orthorhombic WSi [Pnma, #62]
functional: DFT-r2SCAN
density: 11.73 g/cm³
cohesive energy: 6.44 eV/atom
states at Fermi level: 0.229 per eV per atom

monoclinic BiGeSe₄ [P2₁/c, #14]
functional: r²SCAN+rVV10
density: 5.82 g/cm³
energy above competing phases: 38 meV/atom
cohesive energy: 3.20 eV/atom

cubic Ir₂O₃ [Ia-3, #206]
functional: DFT-r2SCAN
density: 12.66 g/cm³
cohesive energy: 4.91 eV/atom

monoclinic NiSbO(PO₄) [C2/c, #15]
functional: r²SCAN+U+rVV10
density: 5.16 g/cm³
energy above competing phases: 3 meV/atom